First-principles data

When the Sr-La-Pt compound SrLaPt in Pmmn, no. 59 is calculated with r2SCAN+rVV10, the distance between the nearest lanthanum and platinum atoms is 2.91 Å and the distance between the nearest strontium and platinum atoms is 3.03 Å. We ran r2SCAN+rVV10 on the 119Sn Mössbauer spectrum of PbSnTe2 in R-3m and found that its δ(Sn) relative to CaSnO3 or SnO2 is 3.58 mm/s, its quadrupole splitting ΔEQ of Sn is -0.03 mm/s, its electric field gradient (EFG) Vzz at tin nuclei is 0.34 ×10²¹ V/m² and its ηQ(Sn) is 0.00.